Simulation summary

the reaction Ti(N(CH3)2)(Cp)* → Ti(Cp)* + N(CH3)2* on Si/Ti-terminated C54-TiSi2(131) (axes a < b < c) by RPBE//rev-vdW-DF2 → activation energy (E_a) relative to the adsorbed reactant state 1.18 eV
gaseous Te(NHMe)2, name: bis(methylamido)tellurium by binary-encounter-Bethe (BEB) theory on Hartree-Fock orbitals with an ωB97M-V threshold (remark: not checked against measurements) → total ionisation cross section σ_ion for 10 eV electrons 0.683 Å², total ionisation cross section σ_ion for 12 eV electrons 1.66 Å², total ionisation cross section σ_ion for 15 eV electrons 3.37 Å², total ionisation cross section σ_ion for 20 eV electrons 6.57 Å², total ionisation cross section σ_ion for 30 eV electrons 11.1 Å², total ionisation cross section σ_ion for 50 eV electrons 14.7 Å²